Formula & Symmetry & Functional & Result \\
\hline
Ca2Ga3Ir4Zr & #115 & DFT (r2SCAN) & nearest-neighbour Ir–Ga distance 2.48 angstrom; nearest-neighbour Zr–Ir distance 2.62 angstrom; nearest-neighbour Ca–Ga distance 3.15 angstrom \\
AsFe2NY & #63 & DFT (r2SCAN) & nearest-neighbour Fe–N distance 1.88 angstrom; nearest-neighbour Fe–As distance 2.37 angstrom; nearest-neighbour Y–N distance 2.55 angstrom \\